| Compound | Space group | Case | Theory | Result |
|---|---|---|---|---|
| MgCdHgTe3 | Imm2 | - | DFT (PBEsol) | ΔHf -0.44 eV per atom |
| CrCuTe4 | P2/m | +3% biaxial strain in the (100) plane, other dimensions held | PBEsol+DMFT | calculated E_gap 0.00 eV |